DFT results

compound, space group, system, functional, remark, result
bare (0001)-oriented cobalt surface, -, "O atom (in ClMoO2; bonded to Mo, and to 2 Co of the surface) of the adsorbed product of the step MoO2Cl2 → MoO2Cl* + Cl*, adsorbed at an areal density of 1.19/nm²", r2SCAN on r2SCAN+rVV10 geometries, the product may have lower forms, "ground-state Bader charge of O -1.02 e; final-state partial charge on O from Bader analysis, including the charge of the core hole -0.72 e; extra electrons in the adsorbate's Bader volumes with the core hole relative to the ground state (overestimate of charge transfer) 0.82"
a-InGaZnO₄, -, "O atom (neighbours In at 2.05 Å (which has 5 O), In at 2.10 Å (5 O), In at 2.15 Å (5 O)), pristine structure from quench run 4, 1 eV line broadening, absolute energy scale set by the measured peak of ZnO", LAK with a full core hole on r2SCAN geometries, such values missed their lab check; a learned potential made the glass, "onset energy of the oxygen K-edge NEXAFS spectrum at the 0.25 Mb level 531.23 eV; E_centroid (O K-edge XAS, 528–548 eV) 538.15 eV; O K-edge XAS peak position (1st of 5 peaks) 532.8 eV; O K-edge XAS peak position (peak 2 of 5) 535.8 eV; energy of the 3rd of 5 peaks in the O K-edge XAS spectrum 538.2 eV; energy of the 4th of 5 peaks in the oxygen K-edge X-ray absorption spectrum 540.5 eV"
zinc-blende GaAs, F-43m, "Be on Ga's site next to a vacancy of As, net spin 0 μB at charge +2 and 1 μB at charge +1", r2SCAN meta-GGA, one charge is never the lowest (negative U), generalised configuration coordinate offset ΔQ between the +2 and +1 charge states 5.11 amu^½ Å; ΔR_max between charge states +2 and +1 0.34 angstrom
rhodium interstitial in amorphous ZrSiO₄, -, mean over the most stable site of each cell, r2SCAN meta-GGA, not checked against measurements; a learned potential made the glass, trap level Et − Ev (3+/2+) 1.16 eV; trap level Et − Ev (2+/+) 1.69 eV; trap level Et − Ev (+/0) 2.86 eV; trap level Et − Ev (0/-) 3.21 eV